monoclinic Ba₄SiCl₄ [C2/m], point defect Cs_Ba (next to 4 Cl and 2 Si), 1/12 substitution by r²SCAN+D4 (remark: doubtful) -> ΔE_sub 1.2 eV
In3Ga3SSe5, Zn substituting for Ga (next to 1 In, 2 S and 1 Se) in a sheet, 1 in 9 by DFT (r2SCAN) -> lattice constant a 3.880 Å, cell parameter along the b axis 20.22 Å, vertical distance between the top and bottom atoms 5.433 Å, average of the 4 shortest interatomic distances from the doping site 2.481 Å, ΔA_atom/A_atom 0.780 %
monoclinic K₂Na₂ThO₄ [C2/m] by DFT-PBEsol -> theoretical electronic band gap 2.0 eV
monoclinic SrS₂ [C2/c], point defect N_S, 1/16 substitution by optPBE-vdW -> total magnetization of the cell 1 Bohr magnetons, maximum local spin moment 0.408 Bohr magnetons
Ba2Ag4SnGe3 [Amm2] by optB88-vdW -> DOS within ~0.4 eV of E_F 0.383 states/eV per atom
ZrPt3S2Se6 [P3m1], neutral Li interstitial, 36-atom cell, from the pure elements by HSE06+D3(BJ) (remark: doubtful: it includes the strain energy of another functional's geometry) -> formation energy E_f -1.8 eV
rhombohedral Ba₅Sr₂(112̄0) [R3̄m], t_film = 6.8 Å by BEEF-vdW (remark: doubtful: it includes the strain energy of another functional's geometry) -> surface energy γ 0.3 J/m²
CoGaGe, film with its surfaces parallel to the (110) planes, around 10 Å in thickness, indices relative to the ordered structure's axes, outermost Co exchanged for Ni by hybrid DFT (HSE06) -> DOS within ~0.2 eV of E_F 0.442 states/eV per atom